yttrium triiodide (YI3) in P-31m by PBE+D3(BJ) → density 4.729 g/cm3, average nearest-neighbor distance ⟨dNN⟩ 3.018 angstrom, a 7.423 angstrom, lattice constant c 6.910 angstrom, mean distance between the yttrium site and the 6 closest atoms 3.018 angstrom [experiment: YI3 (trigonal, R-3): density 4.62 g/cm³]
B2 MnNi in Pm-3m by PBE → density 7.602 g/cm3, average nearest-neighbor distance ⟨dNN⟩ 2.526 angstrom, a 2.917 angstrom, mean distance between the manganese site and the 12 closest atoms 2.657 angstrom [experiment: a = 2.97 Å (β, cubic, powder, precipitate isolated from aged Fe-Ni-Mn martensite, X-ray diffraction)]